Computed values

| crystal | space group | case | theory | remark | result |
|---|---|---|---|---|---|
| Co2Pt2NiAl | - | (110) film, about 8 Å thick, with Cu for the outermost Al | DFT-LDA | - | vacuum work function 5.13 eV |
| Al2Ag5 | I4/mmm | - | DFT (PBEsol) | - | volume 16.1 Å3/atom |
| Cu2LaSb2 | Cmme | - | HSE06 hybrid DFT | - | near-Fermi-level density of states (DOS, window half-width ≈ 0.4 eV) 0.223 states/eV per atom |
| SrAl2Te4 | P4/nbm | (101) surface, 7.7 Å film | r2SCAN meta-GGA | - | surface energy σ 0.49 J/m2 |
| BaPt2Ga2 | I4/mmm | La substituting for Ba, 1 in 5 | r2SCAN+SOC | doubtful: it includes the strain energy of another functional's geometry | substitution energy E_sub -0.86 eV |
| Al11MgN8As4 | P3m1 | two solute atoms far from each other | PET-OMat-S (machine-learned potential) | - | pair binding energy (negative = bound) -0.190 eV |
| LiTlSe2 | I-42d | (110) surface, 8.4 Å film | r2SCAN meta-GGA | - | calculated VBM–CBM gap 1.55 eV |
| In2TlRbCl4 | P2/m | cesium at the rubidium position, 1 of 4 replaced | HSE06 hybrid DFT | - | calculated maximum gap around the Fermi energy 3.099 eV; calculated energy separation between the highest filled and lowest empty states 3.099 eV |
| Ca5MgS6 | C2/m | neutral Ca vacancy (site 1 of 3), 36-atom cell, from the pure elements | DFT (PBEsol) | - | defect formation energy 7.28 eV |
| Mo2WSn2S10 | Cm | 2D sheet, 2-layer slab | r2SCAN+D3(BJ)-ATM | - | cleavage energy Ecl 0.30 J/m2 |
| Ga3N2P | Cm | silicon at the nitrogen position (site 3 of 4), 1 of 12 replaced | r2SCAN meta-GGA | - | length of lattice vector a 12.75 Å; lattice constant b 3.462 Å; lattice constant c 8.200 Å; mean dopant-site bond length (CN = 4) 2.304 Å; per-atom volume change ΔV/V0 4.174 % |
| (110) AuRhNb surface | I4mm | 4.7 Å thick film | MGGAC | - | vacuum work function 4.77 eV |
| AlPd2Sc4 | R-3m | neutral palladium monovacancy, 28 atoms/cell | v2-sregTM | - | near-Fermi-level density of states (DOS, window half-width ≈ 0.4 eV) 0.895 states/eV per atom |
| ZnCdMgO3 | P2/m | neutral zinc monovacancy (site 1 of 2), 24-atom supercell, referenced to the pure elements | r2SCAN meta-GGA | - | defect formation energy 4.18 eV |
| NiPdPt2Mn6 | P4mm | - | DFT (PBEsol) | doubtful | near-Fermi-level density of states (DOS, window half-width ≈ 0.4 eV) 0.893 states/eV per atom; spin polarization around the Fermi energy 1.47 %; maximum spin magnetic moment on a single atom 3.770 μB |
| In2Ni | Fm-3m | - | r2SCAN meta-GGA | - | volume 19.5 Å3/atom |